orthorhombic NiRuSi₃V (No. 25) was studied in GGA-PBEsol, where its energy of formation equals -0.41 eV/atom. Within LDA, trigonal S₆Sn₂Zr (No. 162) (P-31m ordering, 33% unlike pairs) (remark: doubtful: it includes the strain energy of another functional's geometry) is found to have an energy of formation of -0.87 eV/atom.